Calculated properties

* NiCu2Al (space group F-43m, cubic), V_Cu^× (next to 4 Al and 4 Cu), 32-atom supercell, referenced to the pure elements: GGA-PBEsol E_f 0.57 eV
* GaAl3As4 (space group Amm2, orthorhombic): HSE theoretical widest DOS gap near the Fermi level E_F 2.000 eV, theoretical electronic gap between occupied and empty levels 2.000 eV [experimental value: Ga0.25Al0.75As (alloy, F-43m): band gap = 2.0 eV (300 K, indirect, Schottky barrier photoresponse)]
* FePtSi2(001) (space group P21, monoclinic), 4.7 Å thick layer: HSE (remark: doubtful: the step to a band edge, which was taken from another method's bands, may not hold here) VBM depth below vacuum 5.25 eV
* Sn2TeS2Se (space group Cm, monoclinic), two-dimensional (2D) nanosheet, 1-layer slab: LDA theoretical band-gap energy 0.00 eV
* AlNbO4 (space group Pbcn), Cl substituting for O (next to 1 Al and 2 Nb), 1 in 32: GGA-PBE (remark: doubtful: it includes the strain energy of another functional's geometry) energy of substitution 3.90 eV
* LaZn3Si2 (space group P6/mmm, hexagonal): revTPSS electronic density of states near the Fermi level (within about 0.4 eV) 0.452 states/eV per atom
* Pt2Ni, (0001)-cut slab, approximately 13 Å thick, {111} in cubic notation, with rhodium replacing the outermost platinum: GGA-PBE theoretical band-gap energy 0.00 eV
* CoSn2 (cobalt distannide) (space group I4/mcm, tetragonal): GGA-PBE electronic density of states near the Fermi level (within about 0.2 eV) 0.531 states/eV per atom